DFT-r2SCAN run on ferroelectric orthorhombic hafnium oxide, F_O-Si_Hf pair, charge +1, at a 3-fold site of O, C1 symmetry, atom: the defect's F, with 2 Hf as neighbours finished: Hf–F–Hf valence angle = 134 °
HSE06 ΔSCF on r2SCAN+rVV10 geometries run on bare Cu2O(111), I atom (bonded to Cu of the surface) of reacted SiH2I2 (split into H2ISi (on Cu and O) and I (on Cu)), coverage 0.81 per nm² (remark: not checked against measurements; another termination may be more stable; the surface is metastable, as it has a lower form; includes a rearrangement of the slab; other products may be lower) finished: E_B(I 3d5/2) − E_B(I 3d5/2, I bonded to Si in SiH₂I₂ gas) = -2.30 eV
ωB97M-V//r2SCAN+rVV10 run on hydroxylated β-Ga₂O₃(010) with 5.8 terminal and 5.8 bridging OH/nm², reaction O-Sn(OMe)3* + H2O → O-Sn(OH)(OMe)2* + MeOH (co-reactant's ligand exchange; following O-H* + Sn(OMe)4 → O-Sn(OMe)3* + MeOH; the grafted Sn is bonded to two O and one OH of the surface), 1.37 nm² slab cell (remark: not checked against measurements) finished: ΔE_ads before reaction (negative if bound) = -0.66 eV, reaction energy ΔE, separated reactants → separated products = -0.03 eV, reaction energy from separated reactants to adsorbed products, before desorption = -0.40 eV, ΔE_des of the gaseous product = 0.36 eV
DFT-r2SCAN run on indium phosphide (F-43m), ordered Sn-for-In substitution (1 per 8 In sites), neutral In₇SnP₈ supercell, space group F-43m, uniaxial tension along [111], all other stress components relaxed finished: true stress at 15% tensile strain = 10.8 GPa, true stress at 17.5% tensile strain = 11.3 GPa, true stress at 18.8% tensile strain = 11.2 GPa, true stress at 20% tensile strain = 10.8 GPa